Calculated properties

## silica [P6222, hexagonal]
GLLB-SC results
remark: doubtful
harmonic mean of the directional hole effective masses: 5.370 m₀

## Hf2Zr3O10 [C2/m, monoclinic]
PBEsol results
remark: doubtful
harmonic mean of the directional hole effective masses: 0.703 m₀